Calculated properties

Within DD-PBE0 on HSE06 geometries, a Li-for-Al substitution (Li_Al) in AlN (aluminium nitride) (charge -1, spin 1/2, about C3v symmetry, nucleus: Al with 4 N at 1.85 to 1.91 Å, 4.92 Å from the atom with the most spin, mean of 3 alike) is found to have a ²⁷Al quadrupolar coupling constant of -4.13 MHz and a N↑ − N↓ in the atom's Voronoi cell of 0.002 electrons.
Within PBEsol on HSE06 geometries, a Zr-for-Al substitution next to the H interstitial (Zr_Al–Hᵢ) in α-aluminum(III) oxide (R-3c) (charge -1, spin 1/2, about C1 symmetry, nucleus: Al with 6 O at 1.83 to 1.98 Å, 3.66 Å from the atom with the most spin) is found to have a ²⁷Al quadrupolar coupling constant of -3.06 MHz and a N↑ − N↓ in the atom's Voronoi cell of 0.003 electrons.